r2SCAN + SOC run on BaMg4Si3 (P4/mmm, #123), p-type carriers (remark: The undoped crystal's own electrons and holes change the coefficient by 10 μV/K or more up to 10²¹ per cm³ at 300 K, up to 10²¹ at 600 K and up to 10²¹ at 900 K, and the second set's often at heavier doping and lower temperature too. Those values hang on the overlap, and on giving electrons and holes the same relaxation time. r2SCAN can close a real gap. HSE06 gives these bands no gap) finished: thermoelectric power (TEP) at 900 K with doping of 1e+18 per cubic centimetre = 42 uV/K, thermoelectric power (TEP) at 900 K with doping of 1e+19 per cubic centimetre = 43 uV/K, thermoelectric power (TEP) at 900 K with doping of 1e+20 per cubic centimetre = 54 uV/K, thermoelectric power (TEP) at 900 K with doping of 1e+21 per cubic centimetre = 88 uV/K
HSE06 + SOC run on BaAgRhF6 (P312), holes (remark: The holes are so heavy that they may hop rather than move in bands, which the calculation assumes) finished: thermoelectric power (TEP) at 900 K with doping of 1e+18 per cubic centimetre = 896 uV/K, thermoelectric power (TEP) at 900 K with doping of 1e+19 per cubic centimetre = 698 uV/K, thermoelectric power (TEP) at 900 K with doping of 1e+20 per cubic centimetre = 499 uV/K, thermoelectric power (TEP) at 900 K with doping of 1e+21 per cubic centimetre = 300 uV/K
r2SCAN + SOC run on Mg3WO6 (R-3, #148), p-type carriers (remark: The holes are so heavy that they may hop rather than move in bands, which the calculation assumes) finished: thermoelectric power (TEP) at 900 K with doping of 1e+18 per cubic centimetre = 845 uV/K, thermoelectric power (TEP) at 900 K with doping of 1e+19 per cubic centimetre = 647 uV/K, thermoelectric power (TEP) at 900 K with doping of 1e+20 per cubic centimetre = 448 uV/K, thermoelectric power (TEP) at 900 K with doping of 1e+21 per cubic centimetre = 249 uV/K
HSE06 + SOC run on BWO (Bi2WO6) (Aea2, #41), CB electrons finished: thermoelectric power (TEP) at 900 K with doping of 1e+18 per cubic centimetre = -669 uV/K, thermoelectric power (TEP) at 900 K with doping of 1e+19 per cubic centimetre = -471 uV/K, thermoelectric power (TEP) at 900 K with doping of 1e+20 per cubic centimetre = -274 uV/K, thermoelectric power (TEP) at 900 K with doping of 1e+21 per cubic centimetre = -93 uV/K
HSE06 + SOC run on ScInSe2 (R3m, #160), p-type carriers finished: thermoelectric power (TEP) at 900 K with doping of 1e+18 per cubic centimetre = 79 uV/K, thermoelectric power (TEP) at 900 K with doping of 1e+19 per cubic centimetre = 173 uV/K, thermoelectric power (TEP) at 900 K with doping of 1e+20 per cubic centimetre = 109 uV/K
r2SCAN + SOC run on scheelite-type YVO4 (I41/a), electrons finished: thermoelectric power (TEP) at 900 K with doping of 1e+18 per cubic centimetre = -856 uV/K, thermoelectric power (TEP) at 900 K with doping of 1e+19 per cubic centimetre = -658 uV/K, thermoelectric power (TEP) at 900 K with doping of 1e+20 per cubic centimetre = -460 uV/K, thermoelectric power (TEP) at 900 K with doping of 1e+21 per cubic centimetre = -262 uV/K
HSE06 + SOC run on PtGeSe3 (C2/m), holes finished: thermoelectric power (TEP) at 900 K with doping of 1e+18 per cubic centimetre = 614 uV/K, thermoelectric power (TEP) at 900 K with doping of 1e+19 per cubic centimetre = 417 uV/K, thermoelectric power (TEP) at 900 K with doping of 1e+20 per cubic centimetre = 224 uV/K, thermoelectric power (TEP) at 900 K with doping of 1e+21 per cubic centimetre = 72 uV/K
r2SCAN + SOC run on ScAgGe (P-62m, #189), CB electrons (remark: The undoped crystal's own electrons and holes change the coefficient by 10 μV/K or more up to 10²¹ per cm³ at 300 K, up to 10²¹ at 600 K and up to 10²¹ at 900 K, and the second set's often at heavier doping and lower temperature too. Those values, of which some even have their sign reversed, hang on the overlap, and on giving electrons and holes the same relaxation time. r2SCAN can close a real gap. HSE06 gives these bands no gap) finished: thermoelectric power (TEP) at 900 K with doping of 1e+18 per cubic centimetre = 12 uV/K, thermoelectric power (TEP) at 900 K with doping of 1e+19 per cubic centimetre = 11 uV/K, thermoelectric power (TEP) at 900 K with doping of 1e+20 per cubic centimetre = 7 uV/K, thermoelectric power (TEP) at 900 K with doping of 1e+21 per cubic centimetre = -23 uV/K
HSE06 + SOC run on Be2SnSiP4 (I-4), electrons finished: thermoelectric power (TEP) at 900 K with doping of 1e+18 per cubic centimetre = -614 uV/K, thermoelectric power (TEP) at 900 K with doping of 1e+19 per cubic centimetre = -420 uV/K, thermoelectric power (TEP) at 900 K with doping of 1e+20 per cubic centimetre = -247 uV/K, thermoelectric power (TEP) at 900 K with doping of 1e+21 per cubic centimetre = -112 uV/K
r2SCAN + SOC run on BaAu2Te2 (I4_1/amd, #141), CB electrons finished: thermoelectric power (TEP) at 900 K with doping of 1e+18 per cubic centimetre = -575 uV/K, thermoelectric power (TEP) at 900 K with doping of 1e+19 per cubic centimetre = -379 uV/K, thermoelectric power (TEP) at 900 K with doping of 1e+20 per cubic centimetre = -191 uV/K, thermoelectric power (TEP) at 900 K with doping of 1e+21 per cubic centimetre = -59 uV/K
r2SCAN + SOC run on NaPO3NH3 (P63), electrons finished: thermoelectric power (TEP) at 900 K with doping of 1e+18 per cubic centimetre = -549 uV/K, thermoelectric power (TEP) at 900 K with doping of 1e+19 per cubic centimetre = -352 uV/K, thermoelectric power (TEP) at 900 K with doping of 1e+20 per cubic centimetre = -168 uV/K
HSE06 + SOC run on YCu2ScO4 (P-3m1, #164), CB electrons finished: thermoelectric power (TEP) at 900 K with doping of 1e+18 per cubic centimetre = -722 uV/K, thermoelectric power (TEP) at 900 K with doping of 1e+19 per cubic centimetre = -524 uV/K, thermoelectric power (TEP) at 900 K with doping of 1e+20 per cubic centimetre = -327 uV/K, thermoelectric power (TEP) at 900 K with doping of 1e+21 per cubic centimetre = -144 uV/K
r2SCAN + SOC run on NaCl-type thulium phosphide, p-type carriers (remark: The undoped crystal's own electrons and holes change the coefficient by 10 μV/K or more up to 10²¹ per cm³ at 300 K, up to 10²¹ at 600 K and up to 10²¹ at 900 K, and the second set's often at heavier doping and lower temperature too. Those values, of which some even have their sign reversed, hang on the overlap, and on giving electrons and holes the same relaxation time. r2SCAN can close a real gap. In the DFT code and without spin-orbit coupling, HSE06 gives these bands no gap) finished: thermoelectric power (TEP) at 900 K with doping of 1e+18 per cubic centimetre = -13 uV/K, thermoelectric power (TEP) at 900 K with doping of 1e+19 per cubic centimetre = -13 uV/K, thermoelectric power (TEP) at 900 K with doping of 1e+20 per cubic centimetre = -10 uV/K, thermoelectric power (TEP) at 900 K with doping of 1e+21 per cubic centimetre = 24 uV/K
r2SCAN + SOC run on La3Ta2N5Se2 (I4/mmm, #139), CB electrons (remark: The undoped crystal's own electrons and holes change the coefficient by 10 μV/K or more up to 10¹⁸ per cm³ at 600 K and up to 10¹⁹ at 900 K, and the second set's often at heavier doping and lower temperature too. Those values hang on the gap, and on giving electrons and holes the same relaxation time. r2SCAN usually makes a gap too narrow. HSE06 gives these bands a gap of 0.72 eV) finished: thermoelectric power (TEP) at 900 K with doping of 1e+18 per cubic centimetre = -112 uV/K, thermoelectric power (TEP) at 900 K with doping of 1e+19 per cubic centimetre = -189 uV/K, thermoelectric power (TEP) at 900 K with doping of 1e+20 per cubic centimetre = -128 uV/K, thermoelectric power (TEP) at 900 K with doping of 1e+21 per cubic centimetre = -95 uV/K
r2SCAN + SOC run on double perovskite Ba2SmSbO6, CB electrons finished: thermoelectric power (TEP) at 900 K with doping of 1e+18 per cubic centimetre = -618 uV/K, thermoelectric power (TEP) at 900 K with doping of 1e+19 per cubic centimetre = -423 uV/K, thermoelectric power (TEP) at 900 K with doping of 1e+20 per cubic centimetre = -248 uV/K, thermoelectric power (TEP) at 900 K with doping of 1e+21 per cubic centimetre = -116 uV/K
r2SCAN + SOC run on BaPt (P63/mmc), electrons (remark: The undoped crystal's own electrons and holes change the coefficient by 10 μV/K or more up to 10²¹ per cm³ at 300 K, up to 10²¹ at 600 K and up to 10²¹ at 900 K, and the second set's often at heavier doping and lower temperature too. Those values hang on the overlap, and on giving electrons and holes the same relaxation time. HSE06 gives these bands no gap) finished: thermoelectric power (TEP) at 900 K with doping of 1e+18 per cubic centimetre = -15 uV/K, thermoelectric power (TEP) at 900 K with doping of 1e+19 per cubic centimetre = -15 uV/K, thermoelectric power (TEP) at 900 K with doping of 1e+20 per cubic centimetre = -19 uV/K, thermoelectric power (TEP) at 900 K with doping of 1e+21 per cubic centimetre = -45 uV/K